Simulation summary

Task: estimate the r2SCAN result for Ni3Co3Mn4Si2 in #187.
Answer: rigidity modulus 81 GPa and Young's modulus E 208 GPa

Task: estimate the r2SCAN result for Fe4LuB in #191.
Answer: rigidity modulus 93 GPa and Young's modulus E 235 GPa

Q: What does r²SCAN+rVV10 give for P4S3 in #62?
A: The rigidity modulus is 6 GPa and the Young's modulus E is 15 GPa.

Task: estimate the r2SCAN result for Hf2MoPd in P4/mmm.
Answer: rigidity modulus 61 GPa and Young's modulus E 163 GPa

Task: estimate the r2SCAN result for Ru3FeCe2 in #166.
Answer: rigidity modulus 34 GPa and Young's modulus E 94 GPa

Q: What does r2SCAN give for Be3ZnTe4 in #121?
A: The rigidity modulus is 37 GPa and the Young's modulus E is 91 GPa.

Task: estimate the r2SCAN result for Ti3ON in Pm.
Answer: rigidity modulus 112 GPa and Young's modulus E 277 GPa

Q: What does r2SCAN give for In4Rh2Hf5 in #55?
A: The rigidity modulus is 63 GPa and the Young's modulus E is 163 GPa.